DFT results

| formula | space group | system | method | average distance between Y and its 12 nearest neighbours [angstrom] |
|---|---|---|---|---|
| As2Ir2LaY | Pmm2, #25 | superlattice, 2/2 stacking | r2SCAN | 3.173 |